Crystal, Space group, Case, Functional, Remark, Result
Cd3SnTe4, P4/mmm, "Sb substituting for Sn, 1 in 4", r2SCAN meta-GGA, doubtful: the cell's symmetry or starting geometry may have kept it from a lower structure, ⟨d⟩ from the doped site to its 6 NNs 3.070 Å
(0 0 1)-oriented monoclinic GaAl2 surface, "C2/m, #12", 18.8 Å film, DFT (PBE), -, avg. NN distance rNN 2.866 Å; film thickness t from the outermost nuclear positions 16.77 Å; shortest interatomic distance 2.839 Å
(1 1 1)-oriented fluorite-type CoSi2 surface, -, 12.3 Å film, DFT (PBE), -, DOS near EF (about ±0.2 eV) 0.520 states/eV per atom
orthorhombic Co3NiSi8, "Cmmm, #65", "neutral vacant Si site (Va_Si) (next to 2 Co and 2 Ni), 24-atom cell", DFT (PBEsol), -, average nearest-neighbor outward relaxation at the defect site 0.007 Å; maximum change in position of a host atom 0.033 Å